First-principles data

DFT-PBEsol gives Al4NP3 [Amm2] a ΔH<sub>f</sub> of -0.59 eV/atom.
DFT (LDA) gives S3 Sc1 Y1 [C2/m, No. 12] (remark: doubtful: it includes the strain energy of another functional's geometry) a ΔH<sub>f</sub> of -2.05 eV/atom.
hybrid DFT (HSE06) gives Ag4 Au1 [I4/m, No. 87] a ΔH<sub>f</sub> of -0.04 eV/atom.
hybrid DFT (HSE06) predicts that Ag2 Cd1 S1 Sn1 Te3 [Cm, No. 8] has a ΔH<sub>f</sub> of -0.34 eV/atom.
PET-OMAD-S (machine-learned potential) gives Ca1 Sc2 Se4 [I422, No. 97] a ΔH<sub>f</sub> of -1.53 eV/atom.
DFT (r2SCAN) gives Mg1 Y2 Zn6 [P-3m1, No. 164] a ΔH<sub>f</sub> of -0.29 eV/atom.
PET-MAD-S 1.6 (machine-learned potential) predicts that Bi1 F1 Fr2 H5 Rb1 [I4mm, No. 107] has a ΔH<sub>f</sub> of -0.49 eV/atom.
PET-OMAD-S (machine-learned potential) predicts that Sr4MgAsP7 [Cm] has a ΔH<sub>f</sub> of -0.80 eV/atom.
MACE-MPA-0 (machine-learned potential) gives Co4 Cu1 Ni1 [F-43m, No. 216] a ΔH<sub>f</sub> of 0.28 eV/atom.
SevenNet-l3i5+D3(BJ) (machine-learned potential) gives AgTaO<sub>3</sub> (silver tantalate) [R-3c, No. 167] a ΔH<sub>f</sub> of -2.01 eV/atom.
mBEEF gives Fe5 Rh1 [C2/m, No. 12] (remark: doubtful: it includes the strain energy of another functional's geometry) a ΔH<sub>f</sub> of -0.12 eV/atom.
r2SCAN+rVV10 predicts that Al2 Cu1 Ta3 [P2/m, No. 10] (remark: doubtful: it includes the strain energy of another functional's geometry) has a ΔH<sub>f</sub> of -0.14 eV/atom.
PET-OMat-S (machine-learned potential) predicts that Cu1 Ga1 Ni1 Sr1 [R3m, No. 160] has a ΔH<sub>f</sub> of -0.31 eV/atom.
RPA@r2SCAN predicts that Mo1 Rh1 V2 [Fm-3m, No. 225] has a ΔH<sub>f</sub> of -0.24 eV/atom.
BEEF-vdW gives Br1 Cl1 Cs2 I4 Pb2 [Amm2, No. 38] a ΔH<sub>f</sub> of -1.37 eV/atom.
PET-OMAD-S (machine-learned potential) gives LiY4Zn2Al [R-3m] a ΔH<sub>f</sub> of -0.27 eV/atom.
SOGGA11 gives Ge1 Sc2 Se4 [R-3m, No. 166] (remark: doubtful: it includes the strain energy of another functional's geometry) a ΔH<sub>f</sub> of -0.59 eV/atom.
r2SCAN+D3(BJ)-ATM predicts that Ag1 Ga2 La1 Zn1 [I-4m2, No. 119] has a ΔH<sub>f</sub> of -0.53 eV/atom.
DFT-PBEsol gives Al2 B2 Ga1 In1 Sb6 [Cm, No. 8] a ΔH<sub>f</sub> of 0.24 eV/atom.
r2SCAN+SOC predicts that Au1 Cd2 Ga1 [R3m, No. 160] has a ΔH<sub>f</sub> of -0.03 eV/atom.
DFT-PBEsol gives B2 Cu1 Zr2 [Cmmm, No. 65] a ΔH<sub>f</sub> of -0.66 eV/atom.
r2SCAN+SOC predicts that Ga2AlBP4 [P3m1] has a ΔH<sub>f</sub> of -0.36 eV/atom.
RPA@r2SCAN gives ScZrAl4 [F-43m] a ΔH<sub>f</sub> of -0.54 eV/atom.
optB86b-vdW gives Ge3 Ni4 Ti1 [Im-3m, No. 229] a ΔH<sub>f</sub> of -0.28 eV/atom.